Calculated properties

Formula; Space group; Case; Method; Remark; Result
YPd7; No. 225; neutral V_Pd defect (next to 10 Pd and 2 Y), 32 atoms per supercell; r2SCAN; -; mean density of states in a window of roughly ±0.4 eV centred on E_F 0.978 states/eV per atom
CuMnGaS3; No. 1; -; PET-OMat-S (machine-learned potential); -; atomic volume 19.9 Å³ per atom
Pd6CuAl2; Fmmm; (001) surface, 6.1 Å film; r2SCAN; -; "mean nearest-neighbor separation 2.530 Å; film thickness (nucleus to nucleus) 4.051 Å; smallest interatomic separation 2.528 Å"
Ta2Cr2O11; R-3m; -; TM; doubtful; directionally averaged hole effective mass (harmonic mean) 2.151 m₀
MgAgInSe3; No. 8; (0 1 0) face, 4.2 Å thin film; LAK; doubtful: it includes the strain energy of another functional's geometry; specific surface energy 0.36 J/m^2
Cu11Al; No. 189; Pd_Cu defect (site 4 of 4), 1/33 substitution; PBEsol; -; energy of substitution -0.27 eV
TaCu2Al; No. 123; -; TM; -; "mean density of states in a window of roughly ±0.2 eV centred on E_F 0.479 states/eV per atom; average v_F 5.976 10⁵ m/s"
ZrGe2N4; No. 9; -; LDA; doubtful: it includes the strain energy of another functional's geometry; E_form -0.76 eV/atom
Ge9C; No. 160; (11-20) face, 7.8 Å thin film; r2SCAN; -; specific surface energy 0.95 J/m^2
RhPt2Ni2Al5; -; film with its surfaces parallel to the (110) planes, with a thickness of about 8 Å, orientation given in the ordered crystal's own axes; PBEsol; -; E_vac − E_F 4.85 eV
lanthanum lutetium oxide; No. 148; (10-11) face, 9.6 Å thin film; PBEsol; -; specific surface energy 1.26 J/m^2
Mg3Ta2TiOs6; No. 65; -; PET-MAD-S 1.6 (machine-learned potential); -; E_form -0.27 eV/atom
RbPdCuF5; No. 74; neutral Pd_Cu defect, 32-atom cell, chemical potentials of the pure elements; HSE06; doubtful: it includes the strain energy of another functional's geometry; ΔE_f 1.27 eV
WGeAs; No. 12; -; TPSS; doubtful: it includes the strain energy of another functional's geometry; E_form -0.04 eV/atom
In6TeS3Se2; No. 8; two-dimensional crystal, 2-layer slab; r2SCAN+D3(BJ); -; calculated minimum vertical band gap 1.585 eV
InGaAl10Sb2As10; No. 42; -; MACE-MPA-0 (machine-learned potential); -; atomic volume 24.7 Å³ per atom
MgRh2Zn2; No. 127; (1 0 0) face, 3.4 Å thin film; HSE06; -; mean density of states in a window of roughly ±0.2 eV centred on E_F 0.261 states/eV per atom
Pb4GeTe5; I4; (100) surface, 15.0 Å film; r2SCAN+rVV10; -; electron affinity 3.73 eV
ordered Ta0.5Nb0.5W2Mo; No. 115; Zr_W defect (site 1 of 3), Zr doping level: 25%; r2SCAN; -; mean density of states in a window of roughly ±0.4 eV centred on E_F 0.731 states/eV per atom
RbGdO2; R-3m; (11-20) surface, 7.0 Å film; LDA; -; largest atomic spin magnetic moment 6.829 Bohr magnetons
CdHg3Se4; I-42m; -; PET-OMat-S (machine-learned potential); -; compression modulus 41 GPa
Nb6WAl; No. 200; neutral Nb_W defect, 32-atom cell, chemical potentials of the pure elements; vdW-DF-cx; doubtful: it includes the strain energy of another functional's geometry; ΔE_f 0.16 eV
BaNiO3; P63mc; Ru substituting for Ni, 1 in 6; DD-r2SCANH; doubtful; calculated largest gap near E_F 1.317 eV
AuSnBi; No. 216; -; PBEsol; -; compression modulus 75 GPa